Within LDA on rescaled PBEsol geometries, a large single-layer 2D island on the (111) terrace of CoSi$_2$ (fluorite structure, unreconstructed, Wulff shape at 0 K from the A step (close-packed, with a square microfacet), the B step (close-packed, with a triangular microfacet) and the open step along [11-2]) (remark: the same calculation in r2SCAN+rVV10 missed its lab check) is found to have an island shape anisotropy (largest width over smallest width) of 1.06, a proportion of the island's total edge length formed by A-type steps of 13 %, a B-step fraction of the island perimeter of 51 % and a ratio of total open [11-2] step length to island perimeter, L$_{open}$/L$_{tot}$ of 36 %. A large single-layer 2D island on the (211) terrace of W (space group Im-3m) (unreconstructed, Wulff shape at 0 K from the step along [-111], the step along [01-1] (that of faces tilted towards (111)) and the step along [0-11] (that of faces tilted towards (100))) was studied in LDA on rescaled PBEsol geometries (remark: the same calculation in r2SCAN+rVV10 missed its lab check; not converged with the slab's thickness or the k-mesh), where its island shape anisotropy (largest width over smallest width) equals 1.99, its fraction of the island perimeter made up of steps along [-111] equals 63 %, its fraction of the island perimeter made up of steps along [01-1] (those of vicinal surfaces tilted toward (111)) equals 18 % and its fraction of the island perimeter made up of steps along [0-11] (those of vicinal surfaces tilted toward (100)) equals 18 %.